Computed values

* (0001) surface of β-Si₃N₄ at initial F and NH coverages of 6.0 and 6.0 nm⁻², respectively, after substitution of 3 F for each of 1.3 N atoms per nm², 1.50 nm² cell: r²SCAN+rVV10 (remark: a rebuilt layer, which a real surface needn't reach) highest occupied level of the slab's upper half (relative to vacuum) -6.70 eV, lowest unoccupied level of the slab's upper half (relative to vacuum) -1.25 eV
* Si(100)-(2×1) slab fully H-capped at the dimers, one H per dimer atom, etch step (*Ge)(*Si)(*SiH)SiF + HF(g) + H2O(g) → (*Ge)(*SiH)SiF2 + *SiH + H2O(g) (HF breaking the Si-Si back bond, with H2O as the proton's relay; Ge in place of one of the site's Si neighbours), 1.18 nm² cell: r²SCAN+rVV10 (remark: this method missed its lab check on barriers; a higher saddle may lie on the way; the saddle covers only a later part of the step) activation barrier (from the adsorbed state) 1.16 eV, transition-state energy (relative to the separated reactants) 0.28 eV